## NiCs$_{6}$Si$_{2}$S$_{8}$ (No. 2)
r²SCAN+rVV10 results
electric field gradient V$_{zz}$ at Ni: -17.6 ×10²¹ V/m²
asymmetry parameter η of the Ni EFG tensor: 0.04
magnitude of e²qQ/h at the Ni site: 68.7 MHz
frequency of the uppermost Ni NQR line: 34.4 MHz
electric field gradient V$_{zz}$ at Si: 1.79 ×10²¹ V/m²
asymmetry parameter η of the Si EFG tensor: 0.28

## MnCo$_{5}$MgO$_{12}$ (No. 1)
r²SCAN+U+rVV10 results
electric field gradient V$_{zz}$ at Mg: -0.83 ×10²¹ V/m²
asymmetry parameter η of the Mg EFG tensor: 0.15
magnitude of e²qQ/h at the Mg site: 4.00 MHz
frequency of the uppermost Mg NQR line: 1.19 MHz
electric field gradient V$_{zz}$ at Mn: 2.82 ×10²¹ V/m²
asymmetry parameter η of the Mn EFG tensor: 0.47

## TiTlLiTe$_{3}$ (No. 11)
r²SCAN+rVV10 results
electric field gradient V$_{zz}$ at Ti: -1.14 ×10²¹ V/m²
asymmetry parameter η of the Ti EFG tensor: 0.40
magnitude of e²qQ/h at the Ti site: 6.78 MHz
frequency of the uppermost Ti NQR line: 1.43 MHz

## La2Ni3As (Fmmm)
r²SCAN results
electric field gradient V$_{zz}$ at As: -5.78 ×10²¹ V/m²
asymmetry parameter η of the As EFG tensor: 0.02
magnitude of e²qQ/h at the As site: 43.5 MHz
frequency of the uppermost As NQR line: 21.7 MHz

## CdTl$_{2}$SiSe$_{4}$ (No. 121)
r²SCAN+rVV10 results
electric field gradient V$_{zz}$ at Se: 21.2 ×10²¹ V/m²
asymmetry parameter η of the Se EFG tensor: 0.53

## Cs2CuNiCl6 (I4/mmm)
r²SCAN+U+rVV10 results
electric field gradient V$_{zz}$ at Cs: 1.18 ×10²¹ V/m²
asymmetry parameter η of the Cs EFG tensor: 0.00
magnitude of e²qQ/h at the Cs site: 0.098 MHz
frequency of the uppermost Cs NQR line: 0.021 MHz
electric field gradient V$_{zz}$ at Cu: -12.4 ×10²¹ V/m²
asymmetry parameter η of the Cu EFG tensor: 0.00

## C$_{14}$H$_{13}$NO$_{6}$ (No. 2)
r²SCAN+rVV10 results
electric field gradient V$_{zz}$ at N: -2.74 ×10²¹ V/m²
asymmetry parameter η of the N EFG tensor: 0.63
magnitude of e²qQ/h at the N site: 1.35 MHz
frequency of the uppermost N NQR line: 1.23 MHz

## PtK$_{2}$C$_{2}$ (No. 164)
r²SCAN results
electric field gradient V$_{zz}$ at K: 2.69 ×10²¹ V/m²
asymmetry parameter η of the K EFG tensor: 0.00
magnitude of e²qQ/h at the K site: 3.93 MHz
frequency of the uppermost K NQR line: 1.96 MHz
electric field gradient V$_{zz}$ at C: -4.61 ×10²¹ V/m²
asymmetry parameter η of the C EFG tensor: 0.00